Compound	Functional	Shortest Lu-O distance, centre to ligand [angstrom]	Largest Lu-O separation between central Lu and a ligand O [angstrom]	IAO charge on the central Lu [e]	Atoms-in-molecules (AIM) charge of the central Lu atom [e]	Separation of the two central atoms [angstrom]
gaseous [Lu(OiPr)3]2	PBE0-D3(BJ)	1.994	2.191	1.25	2.21	3.390